Y6CTe3S2 (C2/m, no. 12)
functional: hybrid DFT (HSE06)
theoretical energy gap: 0.00 eV

Ra2SrPuO6 (P21/c, no. 14)
functional: DFT (r2SCAN)
hole effective mass along the b axis: 3.9 mₑ
c-axis hole mass m_h,c: 8.7 mₑ

Gd2(BO3)F3 (P21/c, no. 14)
functional: DFT (r2SCAN)
nearest-neighbour B–O distance: 1.37 Å
nearest-neighbour Gd–F distance: 2.27 Å

MoFe4Ir (F-43m, no. 216)
functional: DFT (r2SCAN)
saturation magnetic polarisation J_s: 1.39 T
spin polarization at the Fermi level: -35 %

Cs3K2TcO6 (C2/m, no. 12)
functional: DFT (r2SCAN)
formation energy from the elements: -1.62 eV per atom

Sm(IO3)3 (P21/c)
functional: DFT (r2SCAN)
single-crystal elastic constant C11: 72.3 GPa
single-crystal elastic constant C12: 26.5 GPa
single-crystal elastic constant C13: 15.9 GPa
single-crystal elastic constant C22: 52.5 GPa
single-crystal elastic constant C23: 9.7 GPa
single-crystal elastic constant C33: 81.0 GPa

NaPb2RhO6 (R3, no. 146)
functional: DFT (r2SCAN)
cell volume per atom: 13.1 Å3/atom

PbTe2 (Pnnm, no. 58)
functional: r2SCAN+rVV10 shifted to the HSE06 gap
theoretical onset energy in excess of the band gap E_g: 0.27 eV
absorption threshold for vertical transitions at α = 10 μm⁻¹: 1.02 eV
direct absorption coefficient at 589 nm: 27 per μm
limiting efficiency of a 0.5-micrometre-thick solar cell based on the direct absorption spectrum: 17.5 %